Calculated properties

At the transition-state theory on HSE06-D3(BJ)//r2SCAN+rVV10 level, the reaction HfCp(NMe2)3 → Hf(C5H5)(NMe2)2* + NMe2* (opening one of the surface's Si-O bonds; HfCp(NMe2)3 = (cyclopentadienyl)tris(dimethylamido)hafnium) on amorphous SiO2 slab terminated by 4.1 F per nm² (at a gas pressure of 10 Pa, in a 1.45 nm² simulation cell) (remark: r2SCAN+rVV10 missed its lab check on sticking probabilities; one patch of a glass that a learned potential made; the product can fall back, so it assumes a further step that takes 1 s; the slab has a lower form; with estimated vibrations) shows a log10 of the net turnover frequency in s⁻¹ at 150 °C, neglecting competing reactions of 1.3, a log10 of the net turnover frequency in s⁻¹ at 250 °C, neglecting competing reactions of -2.4, a log10 of the net turnover frequency in s⁻¹ at 350 °C, neglecting competing reactions of -4.9 and a log10 of the net turnover frequency in s⁻¹ at 450 °C, neglecting competing reactions of -6.8.